Simulation summary

[r2SCAN + transition-state theory with a kT/h prefactor] O vacancy near the interface of SiO2 on the (0001) and (000-1) faces of 4H-SiC, 1.2 Å into the amorphous SiO2 from interface 2, the C face, (000-1), of 4H-SiC against SiO2, total charge 0, reaction: among the atoms of Si-Si + H2, a step that breaks H-H and forms Si-H and Si-H (remark: one path at one site in one model; a more direct path may be much lower; not checked against measurements): log10 of the zero-point-corrected forward rate per second (at 125 °C) = 1.7, log10 of the zero-point-corrected forward rate per second (at 400 °C) = 6.5, log10 of the zero-point-corrected reverse rate per second (at 125 °C) = -21.8, log10 of the zero-point-corrected reverse rate per second (at 400 °C) = -7.4
[HSE06 + transition-state theory with a kT/h prefactor] N dangling bond with three Ga back bonds close to the interface of Al2SiO5 on (0001) GaN, 1.0 Å into the GaN from interface 2, the N face, (000-1), of GaN against Al2SiO5, total charge 0, reaction: N-H → bare N + H on a nearby anion (remark: one path at one site in one model; not checked against measurements): log10 of the zero-point-corrected forward rate per second (at 125 °C) = -10.1, log10 of the zero-point-corrected forward rate per second (at 400 °C) = -0.4